DFT results

Calculations on Pb2SbBr (space group P3m1) (+0.75% biaxial strain in the (0001) plane) with PBE yield a m_e* of 0.37 m_0.

Calculations on lanthanum lutetium aluminum oxide (LaLuAl2O6) (space group Pmma, #51) with PBE yield a m_e* of 0.83 m_0.

Calculations on HfGe2SiO8 (space group Pm, #6) with r²SCAN yield a crystallographic density D_x of 6.847 g/cm³, a mean nearest-neighbour distance of 1.866 Å, an a of 4.451 Å, a lattice parameter b of 2.916 Å, a lattice constant c of 8.966 Å and a conventional unit cell angle β of 90.65 °.

With PBE, we obtain for cadmium mercury telluride (Cd4HgTe5) (space group Imm2, #44) (remark: doubtful: the gap is so narrow that the bands may be inverted) a directional harmonic mean hole mass ⟨1/m_h*⟩⁻¹ of 0.076 m_0.